Computed values

Q: What does GW (G0W0 from PBE) give for alpha-LiAlO₂ (R3̄m) (under uniaxial strain of -1.5% in the [0001] direction, other dimensions fixed)?
A: The theoretical smallest valence-to-conduction band gap at the same k-point is 9.160 eV.

Task: estimate the PBE+D3(BJ) result for 1T-HfS₂ (P3̄m1).
Answer: theoretical smallest valence-to-conduction band gap at the same k-point 1.788 eV

Task: estimate the SevenNet-0 (machine-learned potential) result for the barium zirconium tin oxide Ba₃ZrSn₂O₉ (P4/mmm).
Answer: ΔH_f -2.58 eV atom⁻¹

Q: What does DFT (PBEsol) give for NbWMo2 (Pm)?
A: The D(E) averaged from about 0.2 eV below to about 0.2 eV above E_F is 0.440 states/eV per atom.

Task: estimate the DFT (PBE) result for a 2D sheet of vanadium selenide VSe₂ (+0.8% equibiaxial in-plane strain) (remark: not the ground state).
Answer: spin polarization ratio near the Fermi energy -9.51 %, strain energy 0.528 meV per atom and mean in-plane 2D stress (positive = tensile) 0.571 N/m

Task: estimate the SevenNet-l3i5 (machine-learned potential) result for Ti₄Co₅Pt intermetallic (P4/mmm) (biaxially strained by +2% in the (001) plane).
Answer: strain energy 5.735 meV per atom and ⟨σ_∥⟩ (tension positive) 3.611 GPa

Q: What does PW91 give for Sb₂S₃ (R3̄m)?
A: The theoretical band-gap energy is 0.21 eV.
When Sb2S3 (orthorhombic) is measured, the band gap is 1.7 eV (0 K, approximate).

Q: What does PET-MAD-S 1.6+D3(BJ) (machine-learned potential) give for NaLiSb₂F₁₂ (R3̄m)?
A: The V/N is 16.1 Å³/atom.